DFT results

According to r2SCAN meta-GGA, the (110) surface of In5AlAs3Sb3 (Amm2) (8.2 Å film) (remark: doubtful: it includes the strain energy of another functional's geometry) has a surface energy of 0.33 J/m2.
According to DFT (PBEsol), a (010)-oriented surface of Be2HgZnS4 (Cm, #8) (9.2 Å thick film) has an electron affinity of 3.79 eV.
According to r2SCAN+SOC, neutral hydrogen at an interstitial site in W3Ge (Pm-3n, #223) (32-atom supercell) has a density of states within about 0.4 eV of the Fermi level of 0.437 states/eV per atom.
According to HSE06 hybrid DFT, a (101)-oriented surface of CaBi2F8 (I4/mmm, #139) (10.0 Å thick film) has a mean distance to the nearest neighbour of 2.199 Å, a distance between the film's outermost nuclei of 8.583 Å and a shortest distance between two atoms of 2.121 Å.
At the AM05 level, a neutral silicon-on-cobalt antisite in CoPdSi4 (R-3m, #166) (24-atom supercell, elemental reference states) (remark: doubtful: it includes the strain energy of another functional's geometry) shows a formation energy of 3.34 eV.
According to HSE06 hybrid DFT, substitutional niobium on the tin site in Sr2SnF8 (C2/m, #12) (1 in every 4 substituted) has a lattice constant a of 10.21 Å, a lattice constant b of 7.707 Å, a lattice constant c of 4.751 Å, a mean distance from the doped site to its 6 nearest neighbours of 1.983 Å and a change in volume per atom of 0.076 %.
According to DFT (PBEsol), a neutral iridium vacancy (next to 8 Co and 4 Rh) in Ir2RhCo4Ni (P4/mmm, #123) (32-atom supercell) has a density of states within about 0.4 eV of the Fermi level of 1.526 states/eV per atom, a spin polarisation near the Fermi level of -14.94 %, a net spin moment of the cell of 25.22 μB and a largest spin moment on one atom of 1.429 μB.
According to r2SCAN+D3(BJ), Cu8Li3Zn3 (C2/m, #12) has a density of states within about 0.4 eV of the Fermi level of 0.270 states/eV per atom.
At the MVS level, a (100)-oriented film of Pt2AgZn2 (slab thickness of about 7 Å, indexed in the ordered cell, Pt atoms nearest the surface replaced with Rh) shows a work function of 4.27 eV.
At the AM05 level, substitutional selenium on the zinc site in ZnAl2O4 spinel (Fd-3m, #227) (25% Se-doped) shows a theoretical widest gap near the Fermi level of 1.855 eV and a theoretical gap between filled and empty levels of 1.855 eV.
According to DFT (PBEsol), a neutral indium vacancy (site 1 of 2) in CsYIn2Cl6 (R3, #146) (30-atom supercell) (remark: doubtful: the moment doesn't fit the electron count, so bands are partly filled on this k-mesh) has a net spin moment of the cell of 0.778 μB and a largest spin moment on one atom of 0.283 μB.
At the AM05 level, NiAgCu2 (P4/mmm, #123) shows a density of states within about 0.4 eV of the Fermi level of 0.687 states/eV per atom.
According to DFT (PBEsol), a (100)-oriented surface of Ca3N2 (C2/m, #12) (4.9 Å thick film) (remark: doubtful: the gap is so narrow that the bands may be crossed or inverted) has a theoretical band gap of 0.13 eV. As measured, bulk Ca3N2 (α, anti-bixbyite, Ia-3) has a band gap of 1.55 eV.
At the HSEsol level, a (110)-oriented surface of UAs (Pm-3m, #221) (14.6 Å thick film) shows a density of states within about 0.2 eV of the Fermi level of 0.362 states/eV per atom and a spin polarisation near the Fermi level of 57.91 %.
According to DFT (PBEsol), the (311) surface of L12 TaCo3 (Pm-3m) (5.4 Å film) has a net magnetic moment of 0.65 μB/atom.
According to WC, Hf4Ti2OsRu (P4/mmm, #123) has a theoretical band gap of 0.00 eV.
According to WC, a neutral sulfur vacancy (site 3 of 6) in a sheet of TaSn3S6Se2 (36-atom supercell) (remark: doubtful) has a work function of 5.00 eV.
At the MACE-MPA-0 (machine-learned potential) level, a (110)-oriented surface of Hf4O (Fdd2, #43) (14.9 Å thick film) shows a surface energy of 2.01 J/m2.
According to WC, Ca2MgS3 (Immm) has a formation energy of -2.07 eV/atom.
At the DFT (PBEsol) level, a (110)-oriented surface of Zr2NbRh (P4/mmm, #123) (4.7 Å thick film) shows a density of states within about 0.2 eV of the Fermi level of 1.164 states/eV per atom.
At the DFT-LDA level, a (110)-oriented surface of Ti2CoGa (P4/mmm, #123) (5.9 Å thick film) (remark: doubtful: it includes the strain energy of another functional's geometry) shows a surface energy of 1.97 J/m2.
At the HSEsol level, a neutral native actinium interstitial in NaAcTe2 (R-3m, #166) (28-atom supercell) (remark: doubtful: a label or description may not fit the structure that was computed) shows a theoretical widest gap near the Fermi level of 1.626 eV.
At the MACE-MPA-0 (machine-learned potential) level, SrCo2Ga5 (Immm, #71) shows a formation energy of -0.36 eV/atom.
According to r2SCAN meta-GGA, a (100)-oriented surface of Mg2CdSe2Te (Cmc21, #36) (19.6 Å thick film) has a surface energy of 0.47 J/m2.